First-principles data

Formula; Symmetry; Theory; Remark; Net moment [μB/atom]
MnFeO3; C2/c; r2SCAN+U; -; 0.0
KAcSiS4; Ama2; HSEsol; -; 0.0
LaPtSb; P63mc; r2SCAN; -; 0.0
Ba2TiMoO6; I4/mmm; r2SCAN+U; -; 0.0
Sm2Ti2O5S2; I4/mmm; PBE; 4f moments left out; 0.0
Sn2AsSe; P4/mmm; PBE; -; 0.0
NbAu2Zn; Fm-3m; r2SCAN; -; 0.0
Bi2O3 (bismuth trioxide); C2/c; r2SCAN; -; 0.0